## diamond cubic silicon (space group Fd-3m, cubic), pair made of Al at a substitutional site and the Cr interstitial, charge 0, spin 5/2, about C3v symmetry, nucleus: Si with 4 Si at 2.35 to 2.36 Å, 4.5 Å from the atom with the most spin, mean of 6 alike
HSE results
remark: the isotropic part lacks core polarization
isotropic ²⁹Si hyperfine coupling a: -2.56 MHz
axial ²⁹Si hyperfine coupling b (A∥ = a + 2b): -0.20 MHz

## α-quartz silica (space group P3221, trigonal), pair made of substitutional F on the O site and an O vacancy, charge 0, spin 1/2, about C1 symmetry, nucleus: Si with 3 O at 1.62 to 1.63 Å and 1 Si at 2.40 Å, 2.4 Å from the atom with the most spin
PBEsol on HSE06 geometries results
remark: the isotropic part lacks core polarization
isotropic ²⁹Si hyperfine coupling a: -247 MHz
axial ²⁹Si hyperfine coupling b (A∥ = a + 2b): -11.4 MHz

## 4H-silicon carbide, pair made of substitutional Al on the Si site and interstitial C, 4H polytype, charge 0, spin 1/2, on the quasi-cubic site of Si, about Cs symmetry, nucleus: Si with 5 C at 1.84 to 1.98 Å, 1.98 Å from the atom with the most spin
DD-PBE0 on HSE06 geometries results
remark: the isotropic part lacks core polarization
isotropic ²⁹Si hyperfine coupling a: 25.9 MHz
axial ²⁹Si hyperfine coupling b (A∥ = a + 2b): 1.63 MHz

## β-silicon nitride, pair made of substitutional P on the Si site and substitutional P on the Si site, charge +1, spin 1/2, about C1 symmetry, nucleus: Si with 4 N at 1.72 to 1.76 Å, 3.02 Å from the atom with the most spin
PBEsol on HSE06 geometries results
remark: this charge is never the stable one; the isotropic part lacks core polarization
isotropic ²⁹Si hyperfine coupling a: -25.2 MHz
axial ²⁹Si hyperfine coupling b (A∥ = a + 2b): -1.38 MHz